Simulation summary

## 1T-ZrSe$_{2}$ [P$\bar{3}$m1]
r2SCAN + spin-orbit coupling results
split-off energy Δ$_{so}$: 0.47 eV
hole-band spin splitting: 0.00 meV
α (VB spin splitting): 0.00 eV Å
spin-orbit-induced spin splitting in the conduction band: 0.00 meV
spin-splitting coefficient α$_{CB}$: 0.00 eV Å

## SrF$_{2}$ [P$\bar{6}$2m]
r2SCAN + spin-orbit coupling results
split-off energy Δ$_{so}$: 0.087 eV
hole-band spin splitting: 0.00 meV
spin-orbit-induced spin splitting in the conduction band: 0.00 meV

## Zn$_{3}$SeS$_{2}$ [Cc]
r2SCAN + spin-orbit coupling results
split-off energy Δ$_{so}$: 0.18 eV
hole-band spin splitting: 0.00 meV
spin-orbit-induced spin splitting in the conduction band: 0.00 meV

## Mg$_{2}$CdSe$_{3}$ [Cc]
r2SCAN + spin-orbit coupling results
split-off energy Δ$_{so}$: 0.36 eV
hole-band spin splitting: 0.00 meV
spin-orbit-induced spin splitting in the conduction band: 0.00 meV